cyclo-C(CHC)CCHCHCH adsorption structure on Rh(211) by rev-vdW-DF2 -> shortest bond from adsorbate C to surface Rh 1.97 Å, longest C-C bond length within the adsorbate 1.51 Å